Simulation summary

## Ta4N3 in I4/mmm, silver dopant on a nitrogen site, vacancy-ordered rock-salt structure, lowest-energy inequivalent site
r2SCAN meta-GGA results
Bader charge of Ag: -1.21 e
magnetic moment of Ag: 0 μB
relaxation volume: 17.0 Å³
shortest Ag-Ta distance: 2.46 Å
shortest Ag-N distance: 3.11 Å

## hexagonal carborundum (SiC) in #186, primary knock-on carbon atom, 4H polytype, PKA on one of the inequivalent sites with 4 Si nearest neighbors, 192-atom supercell at 0 K, recoil away from a bonded neighbor about 3° off that bond axis, 68° from the closest bond direction, 112° from the c axis, impact parameter 1.6 Å with the Si atom 3.2 Å ahead, single trajectory at a PKA energy of 22.6 eV
r2SCAN molecular dynamics results
distance of the struck atom from its site (at 24.41 fs): 3.08 Å
distance of the struck atom from its site (at 36 fs): 3.96 Å
distance of the struck atom from its site (at 54.6 fs): 4.45 Å
distance of the struck atom from its site (at 80.75 fs): 4.91 Å
distance of the struck atom from its site (at 122.53 fs): 4.74 Å
distance of the struck atom from its site (at 180.21 fs): 5.86 Å

## MoP in P-6m2, Pt on Mo's site
r2SCAN meta-GGA results
Bader charge of Pt: -0.32 e
magnetic moment of Pt: 0 μB
relaxation volume: 3.1 Å³
shortest Pt-P distance: 2.39 Å
shortest Pt-Mo distance: 2.98 Å

## trigonal divanadium nitride (V2N) in #162, interstitial F atom (F(i)), F incorporated from HF with loss of H2, at its preferred site coordinated to 6 V and 8 N
r2SCAN+rVV10 on rescaled r2SCAN geometries results
remark: not checked against measurements
solution energy (without zero-point energy): 2.01 eV
solution energy (with zero-point energy from r2SCAN): 1.95 eV

## Ru in Fm-3m, under a constant hydrostatic pressure of 4 GPa, in shear on (111) along [11-2], other stresses relaxed, stress and strain counted from the hydrostatic state
RPBE results
remark: not checked against measurements; in r2SCAN an instability sets in before the peak
ideal shear strength (first peak of the true stress): 22.2 GPa
engineering shear strain at the peak stress: 21 %

## cubic scandium trialuminide (Al3Sc) in #221, isolated 3.07 nm thick (111) slab, 13 atomic layers thick, top surface covered by an ordered fluorine overlayer at 3.5 atoms nm⁻², T = 300 K, current ∥ [10-1]
r2SCAN meta-GGA results
remark: not checked against measurements
ballistic conductance per width: 14.4 G₀/nm
ballistic conductance per cross-sectional area: 0.364 ×10¹⁵ S/m²
ratio to the bulk's ballistic conductance per area: 0.637
ratio to the bulk's conductivity (at the same constant relaxation time): 0.400
ratio to the clean film's ballistic conductance (along the same crystal direction): 0.966

## a Ge dangling bond (backed by two Ge and one Si) near the interface of SiO2 on relaxed Si0.25Ge0.75(001), 0.5 Å into the Si0.25Ge0.75 from interface 2, total charge -1, reaction: Ge-H + H in a bond of the channel → bare Ge + H2
HISS results
remark: one path at one site in one model; the bonds that change differ from those named; the same calculation in HSE06 missed its lab check
forward barrier: 1.31 eV

## SnSe2 monolayer on a polar single-layer CuBiP2Se6 substrate, √3×√3 supercell stacked on 1×1 with a 30° rotation, lattice mismatch taken up by the polar layer, whose dipole points towards the SnSe2 on its side with Cu
rev-vdW-DF2 results
remark: not checked against measurements
valence band maximum relative to the vacuum above: -5.927 eV
conduction band minimum relative to the vacuum above: -5.414 eV

## bixbyite diindium trioxide in #206, Ru substitutional on In (RuIn), S6 In site, charge state +2, 3 unpaired electrons, phonon scattering by free carriers neglected, 1e20 cm⁻³ defects, 300 K, relaxation-time approximation
PBEsol (partly with r2SCAN force constants) + T-matrix and Boltzmann transport results
remark: the same calculation in r2SCAN missed its lab check on dopants that give free carriers; the defect's scattering is probably a little low; leaves out scattering by the defect's spin or reorientation; the change in the bonds probably reaches beyond the atoms calculated
phonon frequency (below which 50% of the heat is carried): 1.4 THz
phonon mean free path (below which 50% of the heat is carried): 130 nm

## NH2NH adsorbed on Rh(111) precovered with 1.9 (EtCp) per nm², 1.57 nm² cell
rev-vdW-DF2 results
remark: this method missed its lab check on clean surfaces
formation energy (against NH3(g) and H2(g)): 0.97 eV

## tetragonal strontium titanium trioxide in #140, Os substitutional on Ti (OsTi), charge 0, spin 1, about C1 symmetry, nucleus: O with 1 Os at 1.93 Å, 1 Ti at 2.04 Å and 2 Sr at 2.68 Å, 1.93 Å from the atom with the most spin
HSE06 hybrid DFT results
remark: some of the distortion may be the host's own
isotropic ¹⁷O hyperfine coupling a: -4.69 MHz
axial ¹⁷O hyperfine coupling b (A∥ = a + 2b): 6.87 MHz
quadrupole coupling eQVzz/h of ¹⁷O: -3.42 MHz
field-gradient asymmetry η: 0.02
net spin on the atom (in its Voronoi cell): 0.172 electrons
net s spin on the atom (in its PAW sphere): 0.002 electrons

## ordered Hf0.5Zr0.5O2 in #7, complex of a Zr vacancy and a Ta substitutional on Hf (VZr–TaHf), ordered alloy, lowest-energy configuration for each charge state
HSE06 hybrid DFT results
remark: an unsure charge correction; not checked against measurements
relaxation volume (charge -4, Fermi level at the valence band top): 8.9 Å³
relaxation volume (charge -4, Fermi level at the conduction band bottom): 1.9 Å³

## non-crystalline In–Ga–Zn oxide with [In]:[Ga]:[Zn] = 4:1:1, Zn atom (bonded to 5 O; to 4 O without the defect; 3.95 Å from the defect) at an O vacancy holding one H (charge +1; as H on metal; the missing O was bonded to 2 In, 1 Ga and 1 Zn; nearest metals Ga at 1.9 Å, In at 2.3 Å, Zn at 2.5 Å, In at 2.7 Å and In at 3.9 Å)
LAK on r2SCAN geometries results
remark: such values missed their lab check; a learned potential made the glass
quadrupole coupling C_Q of ⁶⁷Zn: 15.9 MHz

## O at an interstitial site in amorphous In-Ga oxide (In:Ga = 1:1 at. ratio), at a site where it rests at charge 0 as a peroxide ion, with O bonded to Ga at 1.89 Å, In at 2.21 Å, and O bonded to In at 2.15 Å, Ga at 2.27 Å, In at 2.37 Å
DD-PBE0 results
remark: a learned potential made the glass; not checked against measurements, and a related check on crystals missed; a single hole may be bound too weakly; one site in one model
transition level below conduction band (0/-1): 1.54 eV
transition level below conduction band (-1/-2): 1.67 eV
transition level above valence band (0/-1): 1.97 eV
transition level above valence band (-1/-2): 1.84 eV

## surface-fluorinated monoclinic HfO2(-111) (F coverage: 18.3 atoms/nm²), ligand transfer F* + SiHCl(CH3)2 → H* + SiFCl(CH3)2, which hands H to a top Hf atom (originally bonded to 5 F and 3 O), cell area 1.31 nm²
transition-state theory on ωB97M-V//r2SCAN+rVV10 results
remark: r2SCAN+rVV10 missed its lab check on barriers; the products lie above the transition state; the starting site has a lower form; the surface is metastable, as it has a lower form
log10 of the rate of crossing the barrier in s⁻¹ (from the gas at 1 Torr, per free site, 150 °C): -7.7
log10 of the rate of crossing the barrier in s⁻¹ (from the gas at 1 Torr, per free site, 250 °C): -6.3
log10 of the rate of crossing the barrier in s⁻¹ (from the gas at 1 Torr, per free site, 350 °C): -5.4
log10 of the rate constant of crossing the barrier in s⁻¹ (from the adsorbed state, 150 °C): -2.6
log10 of the rate constant of crossing the barrier in s⁻¹ (from the adsorbed state, 250 °C): 0.1
log10 of the rate constant of crossing the barrier in s⁻¹ (from the adsorbed state, 350 °C): 1.9

## non-crystalline In–Ga–Zn oxide with [In]:[Ga]:[Zn] = 10:1:1, O atom (of a hydroxyl; neighbours Zn at 2.14 Å (which has 4 O), In at 2.24 Å (6 O), In at 2.38 Å (6 O); H at 0.988 Å; 0.99 Å from the defect) at interstitial H (charge -1; as a hydroxyl; nearest metals In at 2.6 Å, In at 2.6 Å, In at 2.8 Å, In at 2.9 Å and Zn at 2.9 Å)
HSE06 ΔSCF on r2SCAN geometries results
remark: a learned potential made the glass; metals trap two of the electrons, and in HSE06 such forms are almost never as stable as charge +1; includes a lasting rearrangement of the glass; without the cell's charged background, about 0.2 eV higher per unit of positive charge
core-level O 1s binding-energy shift (relative to its element's mean in the defect-free film): 1.10 eV

## non-crystalline In–Ga–Zn oxide with [In]:[Ga]:[Zn] = 1:4:1, In atom (neighbours O at 2.08, 2.12, 2.29 and 2.33 Å; nearest metal Ga at 3.09 Å; 3.02 Å from the defect) with the most spin in its sphere at an O vacancy holding one H (charge 0; as H on metal; the missing O was bonded to 1 In and 2 Ga; nearest metals Ga at 1.7 Å, Ga at 2.1 Å, In at 3.0 Å, Ga at 3.2 Å and Ga at 3.3 Å)
LAK on r2SCAN geometries results
remark: not checked against measurements; a learned potential made the glass; it may ionize in a larger cell; the isotropic part lacks core polarization; this form is never the stable one in HSE06
isotropic ¹¹⁵In hyperfine coupling: 7672 MHz
principal ¹¹⁵In hyperfine value (smallest in size): 7582 MHz
principal ¹¹⁵In hyperfine value (middle in size): 7589 MHz
principal ¹¹⁵In hyperfine value (largest in size): 7846 MHz

## amorphous InGaO_x (In/Ga = 3/1), O atom (bonded to 3 In; 3.89 Å from the defect) at interstitial H (charge -1; as H on metal; nearest metals In at 1.8 Å, In at 1.9 Å, In at 2.9 Å, In at 3.2 Å and In at 3.3 Å)
r2SCAN meta-GGA results
remark: such values missed their lab check; a learned potential made the glass; usually not the lowest form at this charge
quadrupole coupling C_Q of ¹⁷O: 4.86 MHz
field-gradient asymmetry η: 0.66

## reaction MoH2Cp2* + H* → MoH2(Cp)* + CpH* on Mo(321) precovered with 10.8 H per nm², A = 1.67 nm²
harmonic transition-state theory on optB88-vdW//rev-vdW-DF2 results
remark: the same calculation in rev-vdW-DF2 missed its lab check on clean surfaces' barriers; an adsorbate's ring lies on the surface, and has nearly left its metal; a lower path, on which other bonds change too, may exist; only an estimate, as no saddle converged; may be too fast, as any rise to the separated fragments isn't counted
log10 of the forward rate constant in s⁻¹ (200 °C, per site at unit coverages): -6.1
log10 of the forward rate constant in s⁻¹ (300 °C, per site at unit coverages): -2.7
log10 of the forward rate constant in s⁻¹ (400 °C, per site at unit coverages): -0.2

## tetragonal (P42/nmc) ZrO2:Al,Cl with Al at a cation-site fraction of 3.12% and Cl at an anion-site fraction of 1.56%, cell and ions relaxed to zero stress, single Zr31AlO63Cl SQS cell
r2SCAN+rVV10 results
remark: not checked against measurements
calculated band gap (counting any defect levels): 4.42 eV

## 3C-gallium monophosphide, complex of an O substitutional on P and a Mg substitutional on Ga (OP–MgGa), charge 0, C3v symmetry, local vibrational mode: the 2nd highest of 2, 2-fold degenerate, in a phonon gap
PBEsol at r2SCAN's lattice results
remark: its lab check passed, but had no case like this; the cell may be too small
harmonic wavenumber (64-site cell, one k-point): 271 cm-1

## monoclinic zirconium(IV) oxide, Hg substitutional on Zr (HgZr), charge -1, spin 1/2, about C1 symmetry, nucleus: Hg with 6 O at 2.12 to 2.43 Å, part of the defect, 2.2 Å from the atom with the most spin
PBEsol on HSE06 geometries results
remark: this charge is never the stable one; the isotropic part lacks core polarization
isotropic ¹⁹⁹Hg hyperfine coupling a: -754 MHz
axial ¹⁹⁹Hg hyperfine coupling b (A∥ = a + 2b): -116 MHz

## reaction Mo((CH3)3CN)2(N(CH3)2)2* → Mo((CH3)3CN)2(N(CH3)2)* + N(CH3)2* on Si-terminated Mo5Si3(110)
harmonic transition-state theory on optB88-vdW//rev-vdW-DF2 results
remark: the same calculation in rev-vdW-DF2 missed its lab check on barriers; the barrier may be far too high, as the top wasn't joined to the reactant; no saddle, as the path falls straight to the products
log10 of the forward rate constant in s⁻¹ (200 °C): 7.9
log10 of the forward rate constant in s⁻¹ (300 °C): 8.6
log10 of the forward rate constant in s⁻¹ (400 °C): 9.1
log10 of the backward rate constant in s⁻¹ (300 °C, per site at unit coverages): -2.0
log10 of the reaction probability per collision from the gas (300 °C): 0.0

## decomposition of adsorbed CH3OH to adsorbed CH3 and adsorbed OH on Ir(211) with 12.8 preadsorbed F atoms per nm², A = 1.09 nm²
harmonic transition-state theory on optB88-vdW//rev-vdW-DF2 results
remark: the same calculation in rev-vdW-DF2 missed its lab check on clean surfaces' barriers; the layer rearranges into a higher form than its reference, and a lower one may exist; the barrier may be far too high, as the path may not begin at the reactant's lowest pose
log10 of the backward rate constant in s⁻¹ (300 °C, per site at unit coverages): 5.7